Calculated properties

BaO3 (No. 41)
functional: PBE0
formation energy: -1.36 eV/atom

YSc2S4 (Cmmm)
functional: r²SCAN
formation energy: -2.21 eV/atom

PtMnTeO6 (No. 163)
functional: r²SCAN+U
formation energy: -1.28 eV/atom

SrP (No. 189)
functional: HSE06+D3
formation energy: -1.25 eV/atom